DFT results

Calculations on the reaction Y-O + NH3 → Y-NH2 + H-O of one molecule with one Y-O bond in Y₂O₃ (amorphous) (at one 2.21 Å bond picked as typical, with the attacked Y bonded to 6 O, and the leaving O to 4 Y at angles of 94°, 106° and 132° to the bond, with the molecule beside it, before it reacts) with r2SCAN+rVV10 (remark: a learned potential made the glass; other bonds change too) yield a distance between the attacked Y and the leaving O of 2.26 Å, a d(Y–N) between the attacked atom and the N from the molecule of 3.68 Å, a separation of the migrating hydrogen from the molecule-derived nitrogen of 1.06 Å and a distance between the leaving O and the transferred H of 1.54 Å.